Calculated properties

- Cd₂PbCs₃F₉ (P3̄m1, trigonal): r2SCAN + SOC valence-band spin-splitting energy 0.00 meV, spin-splitting parameter α of the valence band 0.00 eV Å, conduction-band spin splitting 0.00 meV, spin-splitting coefficient αCB 0.00 eV Å